Simulation summary

the reaction Rh(C2H4)2(Cp)* → Rh(cyclo[CCHCHCHCH])(C2H4)2* + H* on Rh(100) was studied in rev-vdW-DF2 (remark: the barrier may be far too high, as the path may not begin at the reactant's lowest pose), where its r(C···H) of the scissile bond in the transition structure equals 1.54 Å, its magnitude of the TS imaginary frequency with the slab atoms held fixed equals 748 1/cm, its net atomic Bader charges summed over the adsorbate in the transition state equals -0.43 e and its zero-point energy correction to the forward activation energy equals -0.19 eV.